* cubic AlRu (Pm-3m), randomly placed Hf atoms on Al sites, 11.8 per 100 lattice sites, or 24% of the Al sites: DFT-PBEsol crystal density 9.71 g/cm³, volume dilatation referred to a perfect lattice of as many sites (uncertain by no less than 0.5 percentage points) 6.2 %